{"compound": "4H-SiC", "system": "V_C-Mg_Si pair, most stable geometry for each charge state", "method": "DD-r2SCAN", "remark": "not checked against measurements", "V_rel (q = -1, EF = VBM) [Å3]": 4.5, "relaxation volume for q = -1, EF at the CBM [Å3]": 4.1, "gradient of formation energy against tensile biaxial strain, (001) plane, charge -1, p-type limit (EF at VBM) [meV/%]": 4, "strain derivative of the defect formation energy for uniaxial stress along [100] (tensile strain positive), charge state -1, EF at the VBM, minimum over defect orientations [meV/%]": -14, "max ∂E_form/∂ε for [100] uniaxial stress, tension positive, maximum taken over orientations, charge state q = -1, εF = VBM [meV/%]": 32}
{"compound": "elementary step SiH2Cl2* → SiH2Cl* + Cl* on δ-phase Ni2Si(100) in the b < a < c axis setting (Ni termination) with Si pre-adsorbed at 13.4 per nm²", "system": "A = 1.05 nm²", "method": "rev-vdW-DF2", "remark": "this method missed its lab check on clean surfaces' barriers; the surface itself rearranges; it binds differently on the clean surface", "ETS(covered) − ETS(clean), both relative to the gas phase [eV]": 1.24}
{"compound": "tetragonal SrTiO3", "system": "Au_Ti defect, charge -2, spin 1/2, about C1 symmetry, nucleus: Au with 6 O at 2.09 to 2.33 Å, part of the defect and with the most spin", "method": "DD-PBE0 on HSE06 geometries", "remark": "transition-metal guests' couplings missed their lab check; this charge is never the stable one; some of the distortion may be the host's own; the orbital term is left out, and may be large", "isotropic part of the ¹⁹⁷Au hyperfine tensor [MHz]": -161, "¹⁹⁷Au anisotropic hyperfine coupling b (A∥ = a + 2b) [MHz]": -25.1}
{"compound": "GaN (10-10) facet with one Ga–NH2 bond per top Ga and one N–H bond per top N", "system": "reaction N-H* + InMe3 → N-InMe2* + CH4 (first ligand exchange), simulation cell of area 0.99 nm²", "method": "rev-vdW-DF2//r2SCAN+rVV10", "remark": "not checked against measurements", "reactant adsorption energy (negative if bound) [eV]": -0.90, "overall reaction energy ΔE (isolated reactants → isolated products) [eV]": -0.96, "reaction energy from separated reactants to separated products at the most favorable site found [eV]": -1.65, "pre-desorption reaction energy E_rxn (vs. separated reactants) [eV]": -1.15, "desorption energy of the gas-phase product [eV]": 0.19}
{"compound": "HF-modified H:Si(100)-(2×1) (2.5 added HF/nm², originally one H per dimer atom)", "system": "recoil ejection of H from the surface, H knocked outward at 0° to the surface normal, starting 0.31 Å below the highest atom, 1 H-Si bond to the substrate, 1.18 nm² supercell at 0 K", "method": "HSE06 on r2SCAN geometries", "remark": "the same calculation in r2SCAN missed its lab check on differences between elements' cohesive energies", "ΔE for removal of neutral H to infinity (all atoms frozen) [eV]": 3.49}
{"compound": "gas-phase dissociative ionization e⁻ + Mo(CO)5(py) → Mo(CO)5 + pyridine⁺ + 2 e⁻", "system": "py: pyridine", "method": "r2SCAN-D4//ωB97X-D3(BJ)", "remark": "not checked against measurements", "Eth (thermochemical, 0 K) [eV]": 10.26}
{"compound": "bare TiN(100)", "system": "surface Ti atom (bonded to 5 N, and to Br of the adsorbate; level with the adsorbate-free surface's top heavy atom; one of 4 alike) beside intact adsorbed TiBr4, coverage 0.86 per nm²", "method": "r2SCAN ΔSCF on r2SCAN+rVV10 geometries", "remark": "its lab check passed, but had no case like this; its calibration, in a metal, may not carry over", "Ti 2p3/2 binding energy (referenced to the Fermi level, calibrated to one measured line) [eV]": 454.86}
{"compound": "amorphous In-Ga-Zn-O (In:Ga:Zn = 1:4:1)", "system": "O atom (of a hydroxyl; neighbours Ga at 1.85 Å (which has 4 O), In at 2.11 Å (5 O); H at 1.020 Å; 1.02 Å from the defect) at interstitial H (charge +1; as a hydroxyl; nearest metals In at 2.4 Å, Ga at 2.5 Å, Ga at 2.6 Å, Ga at 2.8 Å and Ga at 3.0 Å), broadening = 1 eV, energy calibrated to expt. ZnO peak", "method": "LAK with a full core hole on r2SCAN geometries", "remark": "not checked against measurements; a learned potential made the glass", "O K-edge absorption cross section at the 1st of 3 peaks [Mb]": 0.96, "σ_peak (O K-edge, 2nd of 3 peaks) [Mb]": 1.59, "O K-edge XAS peak height (absolute cross section, 3rd of 3 peaks) [Mb]": 0.68}
{"compound": "h-BN", "system": "C_N-B_N pair, at the experimental lattice parameters, charge state +3", "method": "r2SCAN", "remark": "such values missed their lab check, which had only other elements", "initial-state shift in B 1s core-electron binding energy (ΔCEBE) from its perfect-crystal value, for a single atom 0.9 Å from the defect center [eV]": 4.98, "initial-state shift in B 1s core-electron binding energy (ΔCEBE) from its perfect-crystal value, for a single atom 1.4 Å from the defect center [eV]": 4.95, "initial-state shift in B 1s core-electron binding energy (ΔCEBE) from its perfect-crystal value, for a single atom 2.2 Å from the defect center [eV]": 1.91, "initial-state shift in B 1s core-electron binding energy (ΔCEBE) from its perfect-crystal value, for a single atom 2.3 Å from the defect center [eV]": 3.09, "B 1s binding energy shift from the defect-free crystal in the initial-state approximation, for one atom 2.6 Å from the defect centre (lower value of 2 site types at this distance) [eV]": 2.37, "B 1s BE(defective) − BE(pristine), initial state only, single atom, higher-valued of 2 kinds of site at 2.6 Å from the defect centre [eV]": 3.12}
{"compound": "beryllium-doped Hf0.5Zr0.5O2 in the polar Pca2_1 phase, Be on 3.12% of cation sites with compensating V_O on 1.56% of O sites", "system": "(111) film, 0% biaxial strain, Zr16Hf15BeO63 SQS cell, homogeneous polarization switching via the tetragonal phase", "method": "r2SCAN+rVV10", "remark": "the tetragonal structure is distorted", "mean anion shift relative to the cation sublattice [Å]": 0.499, "effective charge per anion over the polarisation reversal path [e]": -2.00}
{"compound": "polar Pca2₁ phase of HfO2 with 12.5 cat.% Ti", "system": "(111) film, 0% biaxial strain, Hf28Ti4O64 SQS cell, homogeneous polarization switching via the tetragonal phase", "method": "r2SCAN+rVV10", "remark": "this method missed its lab check; the tetragonal structure is distorted; real films switch at far lower fields", "intrinsic coercive field for forward switching, from the steepest slope of the energy path [MV/cm]": 11.0, "intrinsic coercive field from max. dE/dP along the path, backward switching [MV/cm]": 15.2}
{"compound": "non-crystalline In-Ga oxide of metal composition In:Ga = 3:1", "system": "O atom (bonded to 3 In and 1 Ga at 1.88 to 2.33 Å), pristine, quenched model 5", "method": "r2SCAN with semicore states", "remark": "such values missed their lab check; a learned potential made the glass", "nuclear quadrupole coupling constant C_Q of ¹⁷O [MHz]": -2.32}
{"compound": "unmodified RuAl (110) surface", "system": "ordered monolayer of the sulfonic acid C10H5F17O3S (R-SO3H → RSO3* + ½ H2, R = 1H,1H,2H,2H-perfluorodecyl), 2.66 molecules per square nanometre, with 1 in the computational cell", "method": "optB88-vdW on rev-vdW-DF2 geometries", "remark": "this kind of calculation missed its lab check; r2SCAN+rVV10's magnetism here may be an artefact; such changes were mostly too negative; noisy by about 0.05 eV", "work function change upon coating [eV]": -0.36}
{"compound": "amorphous In-Ga-Zn oxide (In:Ga:Zn = 2:1:3)", "system": "In atom (bonded to 6 O; 3.96 Å from the defect) at an O vacancy (charge 0; the missing O was bonded to 2 In and 2 Zn; nearest metals In at 1.6 Å, Zn at 1.8 Å, In at 2.3 Å, Zn at 2.5 Å and Zn at 3.4 Å)", "method": "LAK on r2SCAN geometries", "remark": "such values missed their lab check, which had only other elements; a learned potential made the glass", "¹¹⁵In quadrupolar coupling constant C_Q [MHz]": 142}
{"compound": "InGaZnO4", "space_group": "P2/m", "system": "Li on Zn's site next to N on O's site, with its cations ordered, on the O site with 2 Ga + 2 Zn neighbours at a mean 2.03 Å, net spin 2 μB at charge +2 and 1 μB at charge +1, in a metastable form at charge +1", "method": "DD-r2SCAN", "remark": "one charge is never the lowest (negative U)", "mass-weighted structural difference ΔQ = (Σ mi ΔR_i²)^½ between charge states +2 and +1 [amu^½ Å]": 5.38, "max. atomic displacement, +2/+1 [Å]": 0.63}
{"compound": "Zr dopant on the Zn sublattice at the (21-30)-plane 180° domain wall in wurtzite ZnO", "system": "IDB* inversion domain boundary, kinks every 2½ unit cells, wall step by motion of these kinks, defect charge +2, 1 defect per 89 Å² of wall", "method": "r2SCAN+rVV10", "minimum bond length at Zr in the minimum-energy configuration at the domain wall [Å]": 1.98, "Bader charge of Zr at its most stable site at the domain wall [e]": 2.58, "minimum Zr bond length in the lower-energy domain [Å]": 1.98, "QTAIM (Bader) net charge of Zr in its favored domain [e]": 2.53}
{"compound": "Al8SbAs7", "space_group": "F-43m", "system": "interstitial Mo, an ordered alloy, in the growth that favours it most, with chemical potentials relative to the elements of -0.16 eV for Mo", "method": "r2SCAN with HSE06 band edges", "remark": "a lower state may be missing; not checked against measurements", "formation energy (charge +2, Fermi level at VBM) [eV]": 1.74, "formation energy (charge +1, Fermi level at VBM) [eV]": 2.04, "formation energy (charge 0, Fermi level at VBM) [eV]": 3.00, "defect formation energy at mid-gap [eV]": 2.86}
{"compound": "single Al atom adsorbed at the B step edge (triangular microfacet) of Zn(0001)", "method": "PBEsol", "remark": "the same calculation in r2SCAN+rVV10 missed its lab check on barriers; the adatom is metastable, as it's lower once it enters or rearranges the surface", "Ea for hopping along the step foot [eV]": 0.199, "Ea for step descent by hopping (initial state at the upper step edge) [eV]": 0.500}
{"compound": "gas-phase dissociation AlCl2(dmp) → AlCl2 + dmp", "system": "dmp: 3-dimethylaminopropyl", "method": "CCSD(T)//ωB97X-D3(BJ)", "remark": "not checked against measurements", "bond cleavage energy at 0 K [eV]": 4.85}
{"compound": "CHOH_ad on the ruthenium (0001) facet already bearing Cp ligands at a surface density of 1.3 nm⁻²", "system": "A = 1.59 nm²", "method": "r2SCAN+rVV10//rev-vdW-DF2", "remark": "the same calculation in rev-vdW-DF2 missed its lab check on clean surfaces; an adsorbed state may be short-lived; the clean surface's cell may differ in width", "change in adsorption energy relative to the clean surface (positive = weaker binding) [eV]": 0.02}
{"compound": "monoclinic HfO2", "space_group": "P21/c", "system": "Ti_Hf-C_O pair, charge -1, spin 1/2, on the O site with 4 Hf at a mean 2.20 Å, about C1 symmetry, nucleus: O with 1 Ti at 2.02 Å and 2 Hf at 2.04 to 2.10 Å, 2.73 Å from the atom with the most spin", "method": "DD-PBE0 on HSE06 geometries", "remark": "this charge is never the stable one", "¹⁷O hyperfine coupling (Axx + Ayy + Azz)/3 [MHz]": -6.62, "¹⁷O anisotropic hfi parameter (A∥ − a)/2 [MHz]": -2.39, "¹⁷O nuclear quadrupole coupling e²Qq/h [MHz]": -1.39, "spin-up minus spin-down electron count in the atom's Voronoi cell [electrons]": 0.014}
{"compound": "substitutional H on an O site in amorphous indium tin oxide (In/Sn = 5/1)", "system": "EF at the CBM, chemical potentials referenced to ½O2 and ½H2", "method": "HSE06 (relaxed in HSE06)", "remark": "a learned potential made the glass; not checked against measurements; some of its traps are shallow in r2SCAN, and may ionise in a larger cell; at some sites another trap is over 1 eV lower", "formation energy standard deviation among defect sites, charge -1 [eV]": 0.77}
{"compound": "rock salt TaC", "system": "Fe_Ta defect", "method": "PBEsol", "remark": "not checked against measurements", "Ω_rel [Å3]": -2.5, "site-projected magnetic moment at the solute, μ_solute [Bohr magnetons]": 2.6, "difference in total spin moment between the defective and perfect supercells, M(defect) − M(perfect) [Bohr magnetons]": 2.9, "dE_f/dε for biaxial strain in the (001) plane, tension positive [meV/%]": 91, "formation energy change per unit tensile strain under [100] uniaxial stress [meV/%]": 39}
{"compound": "the aqueous cleavage of the Sn-O bond of Sn(OH)3-OIn(OH)2(H2O) (a cluster model of an oxide of In, Ga, Zn or Sn, such as IGZO or ITO) by H2O2 (keeping its O-O bond)", "system": "3 further explicit waters, etchant at 1 mol/L, a path on which the metal first binds the new group", "method": "ωB97M-V/SMD//B3LYP-D4", "remark": "this method missed its lab check; the change with temperature is unreliable; the metal has fewer neighbors than in many solids, so may react far more easily than its film; the metal may hold too few waters; ωB97M-V's barriers on metals are below measured ones; forms with a further bridge, which can be much lower, were left out", "Gibbs free energy barrier at 80 °C (largest rise from the reactants or any preceding minimum) [kJ mol⁻¹]": 55.1, "decadic logarithm of the Eyring–Polanyi rate per bond in s⁻¹ at 80 °C with etchant at 1 mol dm⁻³": 4.7}